First-principles data

r²SCAN+rVV10 shifted to the HSE06 gap predicts that Li4Pa3Se8 (space group R-3m) has a refractive index extrapolated to infinite wavelength of 2.31, a high-frequency relative permittivity of 5.33, an optical constant n at 589 nm of 2.56, a static electronic birefringence of 0.177, a double refraction for 589 nm light of 0.389 and a direct absorption onset at α = 1 μm⁻¹ of 2.10 eV.

r²SCAN shifted to the HSE06 gap gives apatite-type La3Ba2Si3O12F a refractive index extrapolated to infinite wavelength of 1.76, a high-frequency relative permittivity of 3.11, an optical constant n at 589 nm of 1.78, a static electronic birefringence of 0.007, a double refraction for 589 nm light of 0.007 and an Abbe value of 59.

r²SCAN shifted to the HSE06 gap predicts that HgNa6F8 (space group No. 225) has a refractive index extrapolated to infinite wavelength of 1.41, a high-frequency relative permittivity of 2.00, an optical constant n at 589 nm of 1.43, an Abbe value of 58, a direct absorption onset at α = 1 μm⁻¹ of 6.12 eV and a calculated offset of the absorption onset above the band gap of 1.11 eV.

r²SCAN+U shifted to the HSE06 gap gives TiCrLaBaO6 (space group No. 216) a refractive index extrapolated to infinite wavelength of 2.26, a high-frequency relative permittivity of 5.12, an optical constant n at 589 nm of 2.34, an Abbe value of 22, a direct absorption onset at α = 1 μm⁻¹ of 4.08 eV and a calculated offset of the absorption onset above the band gap of 0.76 eV.

Experimentally, Na2Co(SO4)2·4H2O (P21/c) has a refractive index of 1.517 (at 589 nm, middle principal value). r²SCAN+U shifted to the HSE06 gap predicts that Na2Co(SO4)2·4H2O (space group No. 14) has a refractive index extrapolated to infinite wavelength of 1.54, a high-frequency relative permittivity of 2.37, an optical constant n at 589 nm of 1.55, a static electronic birefringence of 0.014, a double refraction for 589 nm light of 0.015 and an Abbe value of 76.

r²SCAN+rVV10 shifted to the HSE06 gap gives Rb3LaSm2Te6 (space group C2/m) a refractive index extrapolated to infinite wavelength of 2.46, a high-frequency relative permittivity of 6.03, an optical constant n at 589 nm of 2.76, a static electronic birefringence of 0.157, a double refraction for 589 nm light of 0.283 and a direct absorption onset at α = 1 μm⁻¹ of 2.72 eV.

r²SCAN+U shifted to the HSE06 gap predicts that OsFeSr4O8 (space group No. 65) has a refractive index extrapolated to infinite wavelength of 2.14, a high-frequency relative permittivity of 4.59, an optical constant n at 589 nm of 2.28, a static electronic birefringence of 0.091, a double refraction for 589 nm light of 0.204 and a direct absorption onset at α = 1 μm⁻¹ of 2.73 eV.

r²SCAN shifted to the HSE06 gap gives Np2ScBa3O9 (space group No. 8) a refractive index extrapolated to infinite wavelength of 2.03, a high-frequency relative permittivity of 4.12, an optical constant n at 589 nm of 2.08, a static electronic birefringence of 0.020, a double refraction for 589 nm light of 0.024 and a direct absorption onset at α = 1 μm⁻¹ of 3.30 eV.

r²SCAN shifted to the HSE06 gap gives SnGeF6 (space group C2/m) a refractive index extrapolated to infinite wavelength of 1.66, a high-frequency relative permittivity of 2.76, an optical constant n at 589 nm of 1.69, a static electronic birefringence of 0.035, a double refraction for 589 nm light of 0.036 and an Abbe value of 36.

r²SCAN shifted to the HSE06 gap predicts that Pd4SrP6 (space group No. 15) has a refractive index extrapolated to infinite wavelength of 4.81, a high-frequency relative permittivity of 23.1, an optical constant n at 589 nm of 4.69, a static electronic birefringence of 0.213, a double refraction for 589 nm light of 0.738 and a direct absorption onset at α = 1 μm⁻¹ of 0.51 eV.

r²SCAN shifted to the HSE06 gap predicts that Ir2ZrHfSb2 (space group No. 6) has a refractive index extrapolated to infinite wavelength of 3.69, a high-frequency relative permittivity of 13.6, an optical constant n at 589 nm of 4.35, a static electronic birefringence of 0.001, a double refraction for 589 nm light of 0.002 and a direct absorption onset at α = 1 μm⁻¹ of 2.07 eV.

r²SCAN shifted to the HSE06 gap predicts that CuBa2LiH6 (space group No. 225) has a refractive index extrapolated to infinite wavelength of 2.41, a high-frequency relative permittivity of 5.79, an optical constant n at 589 nm of 2.76, a direct absorption onset at α = 1 μm⁻¹ of 2.00 eV, a calculated offset of the absorption onset above the band gap of 0.03 eV and a direct absorption onset at α = 10 μm⁻¹ of 2.79 eV.

r²SCAN+rVV10 shifted to the HSE06 gap predicts that GaBiY2S6 (space group No. 11) has a refractive index extrapolated to infinite wavelength of 2.52, a high-frequency relative permittivity of 6.34, an optical constant n at 589 nm of 2.70, a static electronic birefringence of 0.122, a double refraction for 589 nm light of 0.145 and an Abbe value of 10.

In experiments on MgO (Fm-3m), the refractive index is 1.7 (approximate) and the electronic permittivity is 2.95 (square of refractive index). r²SCAN shifted to the HSE06 gap gives MgO (space group Pm-3m) a refractive index extrapolated to infinite wavelength of 1.80, a high-frequency relative permittivity of 3.24, an optical constant n at 589 nm of 1.82, an Abbe value of 49, a direct absorption onset at α = 1 μm⁻¹ of 5.29 eV and a calculated offset of the absorption onset above the band gap of 1.10 eV.

r²SCAN+rVV10 shifted to the HSE06 gap gives WNiRb2S4 (space group No. 70) a refractive index extrapolated to infinite wavelength of 2.41, a high-frequency relative permittivity of 5.81, an optical constant n at 589 nm of 3.01, a static electronic birefringence of 0.525, a double refraction for 589 nm light of 0.660 and a direct absorption onset at α = 1 μm⁻¹ of 2.09 eV.

r²SCAN+rVV10 shifted to the HSE06 gap predicts that MnBiSe2Cl (space group No. 12) has a refractive index extrapolated to infinite wavelength of 2.97, a high-frequency relative permittivity of 8.80, an optical constant n at 589 nm of 3.46, a static electronic birefringence of 0.412, a double refraction for 589 nm light of 0.690 and a direct absorption onset at α = 1 μm⁻¹ of 2.23 eV.